Formula	Space group	Case	Method	Remark	Result
Ca2PdNiZn	Imm2	-1.5% biaxial strain in the (001) plane	DFT (PBEsol)	without LO-TO splitting	ω_max(Γ) 225 cm-1
tetragonal Pd₆NbSb	P4/mmm	-	optB88-vdW	-	formation energy -0.3 eV atom⁻¹
tetragonal GaHf₂Sb₃	P4̄m2	at 4.5 GPa	WC	-	density of states N(E) averaged over approximately E_F ± 0.2 eV 0.350 states/eV per atom
SrCa2As2	P-3m1	+2.4% biaxial strain in the (0001) plane, other dimensions held	DFT (r2SCAN)	without LO-TO splitting	ω_max(Γ) 201 cm-1
orthorhombic CoHf₂N	Cmcm	-	DFT (PBEsol)	-	density of states N(E) averaged over approximately E_F ± 0.2 eV 0.702 states/eV per atom
trigonal MoHfSi₂C₄	P3m1	-	PET-OMat-S (machine-learned potential)	without LO-TO splitting	ω_max(Γ) 754 cm-1
tetragonal CaC₄Se₄	I4₁/amd	-	AM05	-	formation energy 0.2 eV atom⁻¹
HfV2Al3In	Fmm2	-	PET-OMat-S (machine-learned potential)	-	formation energy -0.2 eV atom⁻¹
tetragonal ZnRuTiHf	I4/mmm	-	PET-MAD-S 1.6 (machine-learned potential)	-	VRH shear modulus G 52.14 GPa; isotropic Young's modulus in the Voigt–Reuss–Hill (VRH) scheme 139.0 GPa; elastic stiffness c11 210.6 GPa; elastic stiffness c12 99.00 GPa; elastic stiffness c13 116.3 GPa; elastic stiffness c33 164.6 GPa
Y3AlAs4	R3m	-	DFT (PBEsol)	-	computed band gap E_g 1.2 eV
tetragonal AlTa₈	I4/mmm	-0.5% isotropic strain within the (001) plane	DFT (PBEsol)	-	density of states N(E) averaged over approximately E_F ± 0.2 eV 1.036 states/eV per atom; strain-induced change in total energy 0.429 meV per atom; average in-plane stress (tensile positive) -1.010 GPa
TaGeSb	P4/nmm	-	DFT (r2SCAN)	doubtful	ρλ along the c-axis 52.38 10⁻¹⁶ Ω m²